VZn8 (I4/mmm) by r2SCAN => field gradient Vzz (V) 1.87 ×10²¹ V/m², field gradient's asymmetry (V) 0.00, quadrupole coupling size (V) 2.35 MHz, highest NQR line (V) 0.504 MHz
Ti4Sb3 (I-43d) by r2SCAN => field gradient Vzz (Ti) 2.17 ×10²¹ V/m², field gradient's asymmetry (Ti) 0.00, quadrupole coupling size (Ti) 12.9 MHz, highest NQR line (Ti) 2.77 MHz, field gradient Vzz (Sb) 1.95 ×10²¹ V/m², field gradient's asymmetry (Sb) 0.00
Rh2MgP (Pnma) by r2SCAN => field gradient Vzz (P) -2.20 ×10²¹ V/m², field gradient's asymmetry (P) 0.87
BaRh3Cu2 (P6/mmm) by r2SCAN => field gradient Vzz (Cu) -3.76 ×10²¹ V/m², field gradient's asymmetry (Cu) 0.00, quadrupole coupling size (Cu) 20.0 MHz, highest NQR line (Cu) 10.0 MHz
Pt7InB2 (C222) by r2SCAN => field gradient Vzz (In) 1.59 ×10²¹ V/m², field gradient's asymmetry (In) 0.13, quadrupole coupling size (In) 29.6 MHz, highest NQR line (In) 4.93 MHz, field gradient Vzz (B) 0.43 ×10²¹ V/m², field gradient's asymmetry (B) 0.95
Sn2SeS3 (Pm) by r2SCAN+rVV10 => field gradient Vzz (Se) -5.43 ×10²¹ V/m², field gradient's asymmetry (Se) 0.47
GaZn2Y (P63/mmc) by r2SCAN => field gradient Vzz (Ga) -1.99 ×10²¹ V/m², field gradient's asymmetry (Ga) 0.00, quadrupole coupling size (Ga) 8.24 MHz, highest NQR line (Ga) 4.12 MHz
MgTl2GeCl6 (R-3) by r2SCAN+rVV10 => field gradient Vzz (Tl) 4.66 ×10²¹ V/m², field gradient's asymmetry (Tl) 0.00, field gradient Vzz (Mg) 0.101 ×10²¹ V/m², field gradient's asymmetry (Mg) 0.00, quadrupole coupling size (Mg) 0.486 MHz, highest NQR line (Mg) 0.146 MHz